formula  theory  remark  thermochemical threshold E$_{th}$(0 K) [eV]
process PdF$_3$(g) + e⁻ → PdF$_2$(g) + F⁺(g) + 2e⁻  PBE0-D3(BJ)//ωB97X-D3(BJ)  not checked against measurements; a ground state's spin is unsure  19.28
process RuHCl$_2$(g) + e⁻ → RuHCl(g) + Cl⁺(g) + 2e⁻  CCSD(T)//ωB97X-D3(BJ)  not checked against measurements; a ground state's spin is unsure  16.72
the gas-phase dissociative ionization e⁻ + AlFCl2 → AlFCl⁺ + Cl + 2 e⁻  ωB97M-V//ωB97X-D3(BJ)  not checked against measurements  13.14
dissociative electron attachment to gas-phase AsOBr yielding AsBr⁻ + O  B2GP-PLYP-D3(BJ)//ωB97X-D3(BJ)  not checked against measurements  3.82
reaction IF$_7$(g) + e⁻ → IF$_6$(g) + F⁻(g)  CCSD(T)//ωB97X-D3(BJ)  not checked against measurements  -1.40
gas-phase dissociative electron attachment e⁻ + Hf(OiPr)3 → Hf(OiPr)2 + OiPr⁻  r2SCAN-D4//ωB97X-D3(BJ)  not checked against measurements  3.59
electron-attachment-induced dissociation of gaseous BiF into Bi⁻ and a neutral fluorine atom  r2SCAN-D4//ωB97X-D3(BJ)  not checked against measurements  2.87
the gas-phase dissociative ionization e⁻ + SiMe(OH)2 → SiMe(OH)⁺ + OH + 2 e⁻  B2GP-PLYP-D3(BJ)//ωB97X-D3(BJ)  not checked against measurements  12.01